The reaction HfCp(NMe2)3 → C11H22HfN3* + H* (by C-H scission; HfCp(NMe2)3 = (cyclopentadienyl)tris(dimethylamido)hafnium) at a full inhibitor layer of aniline (bound by aniline → C6H6N* + ½ H2; 2.0 per nm²), less one molecule per cell, on pristine W(110) (1.48 nm² surface unit cell, gas-phase pressure of 10 Pa) was studied in transition-state theory on r2SCAN+rVV10 (remark: not checked against measurements; an unconfirmed saddle; with estimated vibrations), where its Arrhenius activation energy of the reaction from the adsorbed state at 250 °C equals 0.70 eV, its log10(A / s⁻¹) for the reaction from the adsorbed state at 250 °C equals 13.1, its log10[k(250 °C)/s⁻¹] for the adsorbed precursor state reacting equals 6.3, its log10(k_−1/s⁻¹) for the reverse step at 250 °C equals -10.5 and its log10 of the reaction probability per impingement at T = 250 °C equals 0.0.
The reaction N-H* + MoCl5 → N-MoCl4* + HCl at a full inhibitor layer of benzotriazole (bound by benzotriazole + NH2* → C6H4N3* + NH3; 3.4 per nm²), less one molecule per cell, on a-Si3N4 with 4.3 NH2/nm² and 4.3 NH/nm² (1.16 nm² surface unit cell, gas-phase pressure of 10 Pa) was studied in transition-state theory on r2SCAN+rVV10 (remark: not checked against measurements; from a constrained structure, not a true saddle; its edge-sharing tetrahedra may be unusually reactive; one patch of a glass that a learned potential made; the products lie above the transition state; the slab has a lower form; with estimated vibrations), where its Arrhenius activation energy of the reaction from the adsorbed state at 400 °C equals 0.52 eV, its log10(A / s⁻¹) for the reaction from the adsorbed state at 400 °C equals 13.2, its log10[k(400 °C)/s⁻¹] for the adsorbed precursor state reacting equals 9.3 and its log10 of the reaction probability per impingement at T = 400 °C equals -1.1.
The reaction Hf(NMe2)4 → HfC8H24N4(H)* (in which the surface's O-H bond parts, with what it took from the surface in brackets; Hf(NMe2)4 = tetrakis(dimethylamido)hafnium) at a full inhibitor layer of aniline (bound by aniline + OH* → C6H6N* + H2O; 4.2 per nm²) on amorphous HfO2 surface bearing 6.7 OH groups per nm² (1.19 nm² surface unit cell, gas-phase pressure of 10 Pa) was studied in transition-state theory on rev-vdW-DF2//r2SCAN+rVV10 (remark: not checked against measurements; one patch of a glass that a learned potential made; with estimated vibrations), where its Arrhenius activation energy of the reaction from the adsorbed state at 250 °C equals 1.53 eV, its log10[k(250 °C)/s⁻¹] for the adsorbed precursor state reacting equals -5.7 and its base-10 logarithm of the per-site forward rate in s⁻¹ at 250 °C, assuming no reverse reaction equals -15.7.
Within transition-state theory on r2SCAN+rVV10, the reaction O-H* + AlEt3 → O-AlEt2* + C2H6 (AlEt3 = triethylaluminium) on methylated amorphous SiO2 as a model for SiOCH, with 2.8 Si–CH3 nm⁻² and 1.4 OH nm⁻² (1.45 nm² surface unit cell, gas-phase pressure of 10 Pa) (remark: this method missed its lab check on sticking probabilities; one patch of a glass that a learned potential made; the slab may have a lower form) is found to have an Arrhenius activation energy of the reaction from the adsorbed state at 250 °C of 0.23 eV, a log10(A / s⁻¹) for the reaction from the adsorbed state at 250 °C of 13.2, a log10[k(250 °C)/s⁻¹] for the adsorbed precursor state reacting of 11.0, a log10(k_−1/s⁻¹) for the reverse step at 250 °C of -4.3 and a log10 of the reaction probability per impingement at T = 250 °C of 0.0.